Computed values

With DFT-r2SCAN, we obtain for an O atom (bonded to 1 In, 1 Ga and 1 Zn; 3.29 Å from the defect) at an O vacancy (charge 0; the missing O was bonded to 2 In, 1 Ga and 1 Zn; nearest metals Zn at 1.5 Å, In at 1.9 Å, Ga at 2.1 Å, In at 3.0 Å and Ga at 3.6 Å) in melt-quenched amorphous InGaZnO<sub>4</sub> (quench rate 3 K/ps) (remark: such values missed their lab check; a learned potential made the glass; includes a lasting rearrangement of the glass) a ¹⁷O quadrupole coupling constant (C_Q) of 5.04 MHz and a quadrupolar asymmetry of 0.62.